crystal  symmetry  functional  vibrational free energy (50 K) [meV/atom]  vibrational free energy (100 K) [meV/atom]  vibrational free energy (200 K) [meV/atom]  vibrational free energy (298 K) [meV/atom]  vibrational free energy (600 K) [meV/atom]  vibrational free energy (1000 K) [meV/atom]
Al₂Rb₂Sb₂O₇  P3̄m1, #164  r²SCAN  65  62  48  26  -76  -266
Ga₄Sb₃As  I4̄2m, #121  r2SCAN+rVV10  28  23  1  -31  -174  -424
PdZnCuO₄  Imma, #74  r²SCAN  67  66  57  42  -41  -207
InMg₂CuSe₄  Cm, #8  r2SCAN+rVV10  29  24  2  -31  -175  -424